Simulation summary

Ga3AlP4 (space group P-43m), F on P's site, an ordered alloy by DD-RSH-CAM → distance from the F atom to its nearest neighbour, Al (charge +2) 1.74 Å, displacement of the F atom from the lattice site (charge +2) 0.52 Å, distance from the F atom to its nearest neighbour, Al (charge 0) 1.78 Å, displacement of the F atom from the lattice site (charge 0) 1.16 Å, distance from the F atom to its nearest neighbour, Al (charge -2) 1.68 Å, displacement of the F atom from the lattice site (charge -2) 1.21 Å
amorphous In-Ga-Zn oxide (In:Ga:Zn = 2:3:1), In atom (bonded to 5 O at 2.04 to 2.38 Å), defect-free, quenched sample 5 by r2SCAN with semicore states (remark: such values missed their lab check, which had only other elements; a learned potential made the glass; the sign means little, as η is near 1) → quadrupole coupling C_Q of ¹¹⁵In -250 MHz
C on Si's site near the interface of SiO2 on 4H-SiC(11-20), 2.0 Å into the amorphous SiO2 from interface 2, at a site bonded to 1 C + 3 O, Fermi level at the VBM of 4H-SiC, against graphite and Si by HISS (remark: one site in one model; includes a wider rearrangement of the stack; not converged with the cell's size; its depth differs with its charge; not checked against measurements) → formation energy (charge -1) 10.45 eV
amorphous In-Ga-Zn oxide (In:Ga:Zn = 1:1:2), Zn atom (bonded to 4 O at 1.90 to 2.04 Å), defect-free, quenched sample 8 by r2SCAN with semicore states (remark: such values missed their lab check; a learned potential made the glass) → quadrupole coupling C_Q of ⁶⁷Zn -22.6 MHz
amorphous gallium-zinc oxide (2:1 Ga:Zn), O atom (bonded to 3 Ga; 3.90 Å from the defect) at an O vacancy (charge +2; the missing O was bonded to 2 Ga and 1 Zn; nearest metals Zn at 2.6 Å, Zn at 3.0 Å, Ga at 3.1 Å, Ga at 3.2 Å and Ga at 3.6 Å) by LAK on r2SCAN geometries (remark: such values missed their lab check; a learned potential made the glass) → quadrupole coupling C_Q of ¹⁷O 5.15 MHz
carbon (space group No. 227), Al$_{C}$–B$_{C}$ pair, charge +1, spin 1/2, about Cs symmetry, nucleus: C with 3 C at 1.50 to 1.52 Å and 1 Al at 1.80 Å, 2.88 Å from the atom with the most spin, mean of 2 alike by PBEsol on HSE06 geometries (remark: probably depends on the cell's size) → isotropic ¹³C hyperfine coupling a 3.06 MHz, axial ¹³C hyperfine coupling b (A∥ = a + 2b) 5.37 MHz, net spin on the atom (in its Voronoi cell) 0.042 electrons
bare monoclinic-phase ZrO$_2$ ($\bar{1}$11) substrate, F atom (bonded to Si; F-Si 1.63 Å) of intact adsorbed SiF4, coverage 0.75 per nm² by r2SCAN on r2SCAN+rVV10 geometries (remark: at best metastable, as a reacted form is lower) → Bader charge of F (ground state) -0.85 e, Bader charge of F (with the core hole, counting its charge) -0.03 e, adsorbate's gain of Bader electrons with the core hole (which overstates the charge transfer) 0.13
beta-gallium oxide, Nb$_{Ga}$ center, charge +1, spin 1/2, on the Ga site with 6 O at a mean 2.00 Å, about Cs symmetry by r2SCAN on HSE06 geometries → net spin on all the Ga atoms 0.05 electrons, net spin on all the Nb atoms 0.77 electrons, net spin on all the O atoms 0.18 electrons
TiN(111)/orthorhombic Hf$_{0.5}$Zr$_{0.5}$O$_2$/TiN(111) stack with 5.6 additional O atoms per nm², O atom (bonded to 2 Hf at 1.99 to 2.11 Å and 2 Zr at 2.14 to 2.82 Å; 3.3 Å from the defect's centre; 3.9 Å into the orthorhombic Hf0.5Zr0.5O2 from the electrode's outer plane that the polarization points towards) at N on O's site (1.5 Å outside the electrode's outer plane that the polarization points towards) in a stack by LAK ΔSCF on r2SCAN geometries (remark: atoms' shifts narrowly missed their lab check; one small model of the interface; the oxide has a head-to-head domain wall; the shift's zero is unsure by a few tenths of an eV) → core-level O 1s binding-energy shift (relative to the mean line 3 to 5.5 Å from the metal in the orthorhombic Hf0.5Zr0.5O2 without the defect) -0.30 eV
4H-silicon carbide, Sc$_{Si}$–C$_{i}$ pair, 4H polytype, charge 0, spin 1/2, on the quasi-cubic site of Si, about Cs symmetry, nucleus: C with 4 Si at 1.87 to 1.89 Å, 3.01 Å from the atom with the most spin, mean of 2 alike by HSE06 → principal ¹³C hyperfine value (smallest in size) 13.0 MHz, principal ¹³C hyperfine value (middle in size) 13.2 MHz, principal ¹³C hyperfine value (largest in size) 19.1 MHz, core-polarization part of the isotropic ¹³C hyperfine coupling -1.66 MHz
amorphous SiO$_2$ with an areal fluorine density of 4.1 atoms/nm², etch step (*O)3SiF + HF(g) + H2O(g) → (*O)2SiF2 + *OH + H2O(g) (HF breaking the Si-O back bond, with H2O as the proton's relay), at the Si that starts bonded to F at 1.56, O at 1.61, O at 1.62 and O at 1.64 Å, whose 1.64 Å bond breaks, 1.45 nm² cell by transition-state theory on HSE06-D3(BJ)//r2SCAN+rVV10 with a CCSD(T) cluster correction (remark: r2SCAN+rVV10 missed its lab check on barriers; one patch of a glass that a learned potential made; one site of one small amorphous model; the surface is metastable, as it has a lower form) → log10 of the rate constant of crossing the barrier in s⁻¹ (from the adsorbed state, 25 °C) -5.1, log10 of the rate constant of crossing the barrier in s⁻¹ (from the adsorbed state, 250 °C) 1.9, log10 of the rate constant of crossing the barrier in s⁻¹ (from the adsorbed state, 600 °C) 5.6
one adsorbed Mg atom at a B-type step (triangular, {111}-like step face) on Mg(0001) by transition-state theory on PBEsol with r2SCAN+rVV10's prefactor (remark: the same calculation in r2SCAN+rVV10 missed its lab check on barriers; only a scale, as the barrier is under 3 kT) → rate per path of hopping on the terrace (25 °C) 1e+12 s⁻¹, rate per path of hopping on the terrace (100 °C) 1.1e+12 s⁻¹, rate per path of hopping on the terrace (250 °C) 1.3e+12 s⁻¹, rate per path of hopping on the terrace (400 °C) 1.3e+12 s⁻¹
Al1 N1 Ti2 (space group No. 194), V_Al–C complex, C next to 3 Ti and 2 Al, including the vacancy's formation, C taken from diamond, removed Al referred to the pure element by r2SCAN (remark: not checked against measurements; a site further from the vacancy may bind it more) → solution energy (without zero-point energy) 3.78 eV
α-Al2O3 (space group R-3c), Cl on O's site next to Ga on Al's site, charge 0, spin 1/2, about C1 symmetry, nucleus: O with 3 Al at 1.81 to 1.91 Å, 2.47 Å from the atom with the most spin by PBEsol on HSE06 geometries (remark: this charge is never the stable one) → isotropic ¹⁷O hyperfine coupling a -17.1 MHz, axial ¹⁷O hyperfine coupling b (A∥ = a + 2b) -3.14 MHz, net spin on the atom (in its Voronoi cell) 0.025 electrons
a-InGaZnO (In:Ga:Zn = 2:1:3), O atom (of a hydroxyl; neighbours Zn at 1.93 Å (which has 5 O), In at 2.10 Å (6 O); H at 0.973 Å; 0.97 Å from the defect) at interstitial H (charge +1; as a hydroxyl; nearest metals Zn at 2.6 Å, Ga at 2.8 Å, In at 2.8 Å, In at 2.8 Å and Ga at 2.9 Å) by r2SCAN with a full core hole (remark: such values missed their lab check; a learned potential made the glass; includes a lasting rearrangement of the glass) → shift of the onset of the O K-edge absorption (relative to the same atom without the defect) 1.03 eV, shift of the centroid of the O K-edge absorption (relative to the same atom without the defect) 0.91 eV
interstitial O near the interface of amorphous HfO2 on amorphous InGa3Zn2O8, 0.1 Å into the amorphous HfO2 from interface 2, bonded to 1 Hf + 2 O at charge +2, bonded to 2 Hf + 1 In at charge -2 by HSE06 (remark: one site in one model; the glass itself may hold the carrier; this method missed its lab check; includes rebonding) → vertical level above valence band of amorphous InGa3Zn2O8 (charge +1 to 0) 2.42 eV, relaxation energy after the vertical transition (charge +1 to 0) 1.75 eV, mass-weighted displacement ΔQ between the charge states (+1/0) 11.9 amu^½ Å
a rearranged form of amorphous Si3N4 with NH2 and NH, after replacing 3.4 NH2 per nm² by F, 1.16 nm² cell by r2SCAN+rVV10 (remark: a rebuilt layer, which a real surface needn't reach; one patch of a glass that a learned potential made; the starting surface has a lower form) → lowest unoccupied level of the slab's upper half (relative to vacuum) -1.69 eV
Si dangling bond (backed by two Si and one O) with added Br near the interface of SiO2 on Si0.75Ge0.25(001) strained to Si, 0.8 Å into the Si0.75Ge0.25 from interface 2 by r2SCAN (remark: one site in one model; the site was built around H, so may be tight; a lower structure may be missing; not checked against measurements) → passivation reaction energy (negative if exothermic) exchanging atoms with Br2 molecules (Fermi level at mid-gap of Si0.75Ge0.25) -0.51 eV, passivation reaction energy (negative if exothermic) from HBr, releasing 1/2 H2 (Fermi level at mid-gap of Si0.75Ge0.25) 0.02 eV
gas-phase dissociative electron attachment e⁻ + TePhCl → TePh⁻ + Cl by r2SCAN-D4//ωB97X-D3(BJ) (remark: not checked against measurements) → thermochemical threshold energy at 0 K 0.50 eV
boron nitride (space group F-43m), Zn substitutional on B, charge 0, spin 1/2, about C3v symmetry, nucleus: N with 4 B at 1.55 to 1.57 Å, 5.36 Å from the atom with the most spin, mean of 3 alike by r2SCAN on HSE06 geometries → quadrupole coupling eQVzz/h of ¹⁴N -0.27 MHz, net spin on the atom (in its Voronoi cell) 0.015 electrons
gas-phase reaction Hf(CH3O)(MeCp)2(CH3) + Si(O)(OSiH3)2 → Hf(OSi(OCH3)(OSiH3)2)(MeCp)2(CH3), second reactant: a molecular model of a silanone, which is an Si=O; surface modeled: silica by ωB97X-D3(BJ) → reaction entropy at 298 K and 1 bar -205.1 J/(mol K), zero-point contribution to the reaction enthalpy 9.1 kJ/mol
amorphous indium-zinc oxide (5:1 In:Zn), In atom (bonded to 5 O at 2.08 to 2.42 Å), defect-free, quenched sample 3 by r2SCAN with semicore states (remark: such values missed their lab check, which had only other elements; a learned potential made the glass) → quadrupole coupling C_Q of ¹¹⁵In -156 MHz
amorphous InGa$_3$Zn$_2$O$_8$ capped with amorphous Al$_2$O$_3$, O vacancy with added N (charge +5; 5.0 Å into the amorphous Al2O3 from the interface; nearest its centre are N at 0.0 Å, O at 1.2 Å and O at 1.3 Å) in a stack by PBEsol on HSE06 geometries (remark: atoms' shifts narrowly missed their lab check; one small model of the interface; includes a wider rearrangement of the stack; atoms move off their sites) → initial-state O 1s binding-energy shift caused by the defect (one atom 2.8 Å from the defect's centre) 0.57 eV, initial-state O 1s binding-energy shift caused by the defect (one atom 3.0 Å from the defect's centre) 1.03 eV, initial-state Al 2p binding-energy shift caused by the defect (one atom 3.1 Å from the defect's centre) 0.96 eV, initial-state O 1s binding-energy shift caused by the defect (one atom 3.2 Å from the defect's centre) 3.39 eV, initial-state O 1s binding-energy shift caused by the defect (one atom 3.3 Å from the defect's centre, the lower in value of 2 sorts there) 1.41 eV, initial-state O 1s binding-energy shift caused by the defect (one atom 3.3 Å from the defect's centre, the higher in value of 2 sorts there) 1.65 eV
amorphous indium-gallium oxide (1:1 In:Ga), O atom (bonded to 2 In and 1 Ga; to 3 In and 1 Ga without the defect; 3.33 Å from the defect) at interstitial H (charge -1; as a hydroxyl; nearest metals In at 2.4 Å, Ga at 2.6 Å, In at 2.8 Å, Ga at 3.1 Å and Ga at 3.3 Å) by r2SCAN (remark: not checked against measurements; a learned potential made the glass; metals trap two of the electrons, and in HSE06 such forms are almost never as stable as charge +1; without the cell's charged background, about 0.2 eV higher per unit of positive charge; with the core hole its sign may differ) → initial-state O 1s binding-energy shift (relative to its element's mean in the defect-free film) -0.22 eV, initial-state O 1s binding-energy shift (relative to the same atom without the defect) -0.48 eV
Si(100)-(2×1), with one H on each dimer atom, reaction Si-H* + AlCl3 → Si-Cl* + AlHCl2 (ligand's swap with surface hydrogen), 1.18 nm² cell by r2SCAN+rVV10 (remark: its k-points omit Γ, so the gap may be too wide) → lowest unoccupied level of the slab (after the step, with any gaseous product gone, relative to vacuum) -3.78 eV
Cu (space group Fm-3m), Zn-F pair (Zn on Cu's site and F on Cu's site), 108-site supercell, 3.94 Å apart, on lattice sites 3.57 Å apart, sharing no host neighbours by r2SCAN → shortest F-Cu distance 2.23 Å, displacement of F off the lattice site 0.41 Å
monoclinic HfO$_2$(001) after fluorination, with 7.6 F atoms/nm² in bridge sites, intact adsorbed N2H4, coverage 0.95 per nm² by r2SCAN on r2SCAN+rVV10 geometries (remark: one of several forms of this termination; the surface is metastable, as it has a lower form) → shift of the vacuum level by the adsorbate (relative to the adsorbate-free surface) -1.22 eV
Al3 Hf1 (space group No. 139), freestanding 1.11 nm (001) film, D022 structure, 5 atomic layers, both faces Al-terminated, 300 K, current along [110] by r2SCAN (remark: not checked against measurements) → ballistic conductance per width 6.60 G₀/nm, ballistic conductance per cross-sectional area 0.462 ×10¹⁵ S/m², ratio to the bulk's ballistic conductance per area 0.993, ratio to the bulk's conductivity (at the same constant relaxation time) 0.672
titanium nitride (space group No. 225), periodically ordered alloy containing 1 P_N per 8 N lattice sites, neutral Ti8N7P cell of symmetry Fm-3m, in tension along [100], other stresses relaxed by PBEsol → true tensile stress (at 15% tensile strain) 31.9 GPa, true tensile stress (at 17.5% tensile strain) 31.6 GPa, true tensile stress (at 20% tensile strain) 31.0 GPa
gas-phase protolysis Ni(CH2CHCH2)Cp + H2O2 → Ni(OOH)Cp + CH3CHCH2 by ωB97X-D3(BJ) → reaction entropy at 298 K and 1 bar 43.2 J/(mol K), zero-point contribution to the reaction enthalpy -3.1 kJ/mol
dinickel silicide (space group No. 62), Li$_{Si}$ center, rich limits set by the pure elements or spontaneous vacancies, ignoring other compounds by RPBE on r2SCAN geometries (remark: not checked against measurements) → solution energy (Ni-rich, Li from bulk Li) -0.75 eV, solution energy (Si-rich, Li from bulk Li) 0.80 eV
Mg3CdTe4 (space group P-43m), Co on Mg's site, an ordered alloy by HSE06 (remark: spin-orbit coupling matters here, and is left out; less sure for a partly filled d or f shell; the host's gap may be too narrow; this method missed its lab check) → transition level above valence band (0/-1) 2.28 eV, transition level below conduction band (0/-1) 0.47 eV